Calculated properties

When B on Si's site next to Pt on Si's site in diamond cubic Si (Fd-3m) (charge 0, spin 1/2, about C3v symmetry, nucleus: Si with 3 Si at 2.37 to 2.39 Å and 1 Pt at 2.38 Å, 3.9 Å from the atom with the most spin, mean of 3 alike) is calculated with PBEsol on HSE06 geometries, the ∫(ρ↑ − ρ↓) dV over the atom's Voronoi cell is 0.033 electrons.
We ran HSE06 on a F substitutional on C (FC) in 4H-silicon carbide (4H polytype, charge +2, spin 1/2, on the quasi-cubic site of C, about Cs symmetry, nucleus: F with 2 Si at 1.87 to 1.90 Å, part of the defect, 2.5 Å from the atom with the most spin) (remark: this charge is never the stable one) and found that its ∫(ρ↑ − ρ↓) dV over the atom's Voronoi cell is 0.122 electrons, its integrated s spin density inside the atomic PAW sphere is 0.019 electrons and its net p-electron spin within the atom's projector augmented-wave sphere is 0.015 electrons.